DFT results

Q: What does PBEsol give for the band of the bend of OH bonded to two Hf (the 3rd highest in wavenumber of 6 such; 3 modes per cell) on amorphous HfO2 with 6.7 OH per nm² (1.2 nm² cell) (remark: such values missed their lab check in r2SCAN+rVV10; one small patch, and a learned potential made the glass)?
A: The intensity-weighted mean harmonic frequency is 777 1/cm.

Task: estimate the rev-vdW-DF2 result for the band of the rock of CH3 bonded to C (mixed with the C-C stretch of CH3 bonded to C; the 2nd highest in wavenumber of 3 such; one mode per cell) at the reacting site after the step O-H* + SiMe3(OEt) → O-SiMe2(OEt)* + CH4 on amorphous SiO2 surface model (OH coverage = 4.1 nm⁻²) (computational cell 1.5 nm² in area) (remark: such values missed their lab check in r2SCAN+rVV10; one small patch, and a learned potential made the glass; the product may have lower forms).
Answer: vibrational frequency in the harmonic approximation 1082 1/cm

Task: estimate the r²SCAN+rVV10 result for a gain peak (mostly the C-H stretch of CH2 bonded to C and N) in the infrared difference spectrum (after less before, reacting groups only, field normal to the surface, 20 cm-1 line width) of the step Si-H* + Hf(NEt2)4 → Si-Hf(NEt2)3* + HNEt2 on dimerized Si(100) slab (2×1 reconstruction, one terminal H per dimer atom) (computational cell 1.2 nm² in area) (remark: the product may have lower forms).
Answer: vibrational frequency in the harmonic approximation 2946 1/cm

Task: estimate the PBEsol at r²SCAN's lattice result for an interstitial H atom adjacent to P-site Se in InP (charge 0, C3v symmetry, local vibrational mode: the highest of 2 found about its light atoms, mainly a stretch of In-H) (remark: rough, as the stretch pulls hard on its neighbours).
Answer: harmonic frequency calculated in the 64-atom host supercell with one k-point 1260 1/cm

Q: What does HSE06 give for C on S's site in 2H-WS2 (P63/mmc) (2H polytype, at the measured lattice, charge -1, C3v symmetry, local vibrational mode: the 2nd highest of 2)?
A: The vibrational frequency in the harmonic approximation is 627 1/cm.

Task: estimate the HSE06 at r²SCAN's lattice result for C on Si's site next to O on C's site in 4H-SiC (P63mc) (4H polytype, charge +1, Cs symmetry, local vibrational mode: the highest of 3, mostly of atoms other than the defect's C and O, in a phonon gap) (remark: its lab check passed, but had no case like this).
Answer: vibrational frequency in the harmonic approximation 722 1/cm

Q: What does rev-vdW-DF2 give for the band of the C-C stretch of CH3 bonded to C (mixed with the rock of CH3 bonded to C; skeletal bend at S bonded to C and three W; one mode per cell) at the reacting site after the step EtSH → SEt* + H* (EtSH dissociates at a bond to H) on clean W(110) (computational cell 1.1 nm² in area) (remark: such values missed their lab check in r2SCAN+rVV10; the product may have lower forms)?
A: The vibrational frequency in the harmonic approximation is 1032 1/cm.

Task: estimate the r²SCAN result for N on O's site next to a vacancy of O in HfSiO4 (I41/amd) (charge +3, C1 symmetry, local vibrational mode: the highest of 2, an asymmetric O-N-Si stretch, in a phonon gap) (remark: its lab check passed, but had no case like this).
Answer: vibrational frequency in the harmonic approximation 772 1/cm, harmonic wavenumber after ¹⁴N → ¹⁵N isotopic substitution at the defect N atom 766 1/cm and harmonic vibrational frequency with ¹⁸O substituted for ¹⁶O at an O site 1.57 Å from the defect N atom 744 1/cm

Q: What does PBEsol give for the band of the skeletal bend at N bonded to two C and Hf (mixed with the skeletal bend at Hf bonded to Ge and three N; the higher in wavenumber of 2 such; one mode per cell) at the reacting site after the step Ge-H* + Hf(NEtMe)4 → Ge-Hf(NEtMe)3* + HNEtMe on dimerized Ge(100) slab (2×1 reconstruction, one terminal H per dimer atom) (computational cell 1.3 nm² in area) (remark: the product may have lower forms)?
A: The vibrational frequency in the harmonic approximation is 406 1/cm.

Q: What does rev-vdW-DF2 give for the band of the S-H stretch of weakly hydrogen-bonded SH2 bonded to Zn (the lower in wavenumber of 2 such; one mode per cell) at the reacting site after the step S-H* + MoO2Cl2 → S-MoO2Cl* + HCl on zinc-blende ZnS(110) with 1 ML of H2S (one per surface Zn), one-third dissociated into SH and H (computational cell 1.2 nm² in area) (remark: the product may have lower forms)?
A: The vibrational frequency in the harmonic approximation is 2289 1/cm.

Q: What does PBEsol give for the band of the symmetric Mo-O stretch of O bonded to Mo and Ti (one mode per cell) at the reacting site after the step MoO2Cl* → MoO2* + Cl* (earlier: MoO2Cl2 dissociates at its bond to Cl) on bare anatase-TiO2(101) (computational cell 1.2 nm² in area) (remark: such values missed their lab check in r2SCAN+rVV10; the product may have lower forms)?
A: The vibrational frequency in the harmonic approximation is 828 1/cm.

Q: What does r²SCAN give for Mo on W's site next to interstitial H in 2H-WSe2 (P63/mmc) (2H polytype, at the measured lattice, charge +1, Cs symmetry, further mode above the host's phonon bands: the only one, largest on a Mo with 6 Se as neighbours)?
A: The vibrational frequency in the harmonic approximation is 329 1/cm.

Task: estimate the PBEsol result for the band of the torsion of OH bonded to Ga (one mode per cell) at the reacting site after the step O-H* + AlMe3 → O-AlMe2* + CH4 on amorphous InGaZnO4 with 6.9 OH per nm² (1.2 nm² cell) (remark: such values missed their lab check in r2SCAN+rVV10; one small patch, and a learned potential made the glass; the product may have lower forms).
Answer: vibrational frequency in the harmonic approximation 426 1/cm

Q: What does r²SCAN+rVV10 give for the band of the C-H stretch of CH bonded to two C and Ru (the higher in wavenumber of 2 such; 8 modes per cell) at the reacting site after the step RuCp2 → C10H9Ru* + H* (RuCp2 dissociates at a C-H bond of a ring) on Ir(111) with 0.25 ML of O in fcc hollows, (2×2) (computational cell 1.0 nm² in area) (remark: such values missed their lab check in r2SCAN+rVV10; the product may have lower forms)?
A: The intensity-weighted mean harmonic frequency is 3228 1/cm, the Morse-estimated fundamental ν01 is 3095 1/cm and the harmonic frequency with H replaced by D is 2397 1/cm.

Q: What does r²SCAN+rVV10 give for a gain peak (mostly the O-H stretch of weakly hydrogen-bonded OH bonded to two Al; the higher in wavenumber of 2 such) in the infrared difference spectrum (after less before, reacting groups only, field normal to the surface, 20 cm-1 line width) of the step O-H* + HfBr4 → O-HfBr3* + HBr on α-Al2O3(0001) (hydroxylated, bridging OH: 15.3 nm⁻²) (computational cell 1.4 nm² in area) (remark: such values missed their lab check in r2SCAN+rVV10; the product may have lower forms)?
A: The vibrational frequency in the harmonic approximation is 3715 1/cm.

Q: What does r²SCAN+rVV10 give for the band of the symmetric Mo-O stretch of O bonded to La and Mo (one mode per cell) at the reacting site after the step MoO2Cl2 → MoO2Cl* + Cl* on bare (0001) surface of hexagonal La2O3 (computational cell 1.2 nm² in area) (remark: such values missed their lab check in r2SCAN+rVV10; the product may have lower forms)?
A: The vibrational frequency in the harmonic approximation is 877 1/cm.